First-principles data

| Compound | Space group | Method | Energy of formation [eV per atom] |
|---|---|---|---|
| monoclinic Ga₂Se₇Si₂ | C2/m | DFT-PBEsol | -0.22 |